Computed values

With DFT-HSE06, we obtain for Au at the Pt position (Au_Pt) in MnPt2Ag [P2/m] (1 in 16) a density of states within about 0.4 eV of the Fermi energy of 0.315 states/eV per atom, a net μ_spin per cell of 0.000 Bohr magnetons and a highest spin moment of any atom of 4.394 Bohr magnetons.